{"compound": "Al3Tc on amorphous ZrO2", "method": "r2SCAN", "remark": "a learned potential made the glass; this method failed a lab check: effective work function on HfO₂", "effective metal work function [eV]": 3.67}
{"compound": "V3Cr on amorphous ZrO2", "method": "r2SCAN", "remark": "a learned potential made the glass; this method failed a lab check: effective work function on HfO₂", "effective metal work function [eV]": 3.91}
{"compound": "BaIn gate electrode on a-SiO2", "method": "r2SCAN", "remark": "a learned potential made the glass", "effective metal work function [eV]": 2.87, "vacuum work function of the separated metal slab [eV]": 2.25, "rigid work of separation [J m⁻²]": 2.12}
{"compound": "Ni3Ti gate electrode on a-HfO2", "method": "r2SCAN", "remark": "a learned potential made the glass; this method failed a lab check: effective work function on HfO₂", "effective metal work function [eV]": 4.09}
{"compound": "Ti gate electrode on a-ZrO2", "method": "r2SCAN", "remark": "a learned potential made the glass; this method failed a lab check: effective work function on HfO₂", "effective metal work function [eV]": 3.74}
{"compound": "Hf3Sb gate electrode on a-Al2O3", "method": "r2SCAN", "remark": "a learned potential made the glass; this method failed a lab check: effective work function on HfO₂", "effective metal work function [eV]": 3.74}
{"compound": "Pt3Tc gate electrode on a-SiO2", "method": "r2SCAN", "remark": "a learned potential made the glass", "effective metal work function [eV]": 4.93, "vacuum work function of the separated metal slab [eV]": 5.14, "rigid work of separation [J m⁻²]": 0.617}
{"compound": "Pd3Pt gate electrode on a-ZrO2", "method": "r2SCAN", "remark": "a learned potential made the glass; this method failed a lab check: effective work function on HfO₂", "effective metal work function [eV]": 4.96}
{"compound": "ReSi3 gate electrode on a-HfO2", "method": "r2SCAN", "remark": "a learned potential made the glass; this method failed a lab check: effective work function on HfO₂", "effective metal work function [eV]": 3.75}
{"compound": "In3Ni gate electrode on a-SiO2", "method": "r2SCAN", "remark": "a learned potential made the glass", "effective metal work function [eV]": 4.10, "vacuum work function of the separated metal slab [eV]": 4.07, "rigid work of separation [J m⁻²]": 0.095}
{"compound": "Os3Sr gate electrode on a-HfO2", "method": "r2SCAN", "remark": "a learned potential made the glass; this method failed a lab check: effective work function on HfO₂", "effective metal work function [eV]": 3.44}
{"compound": "IrRu gate electrode on a-Al2O3", "method": "r2SCAN", "remark": "a learned potential made the glass; this method failed a lab check: effective work function on HfO₂", "effective metal work function [eV]": 4.54}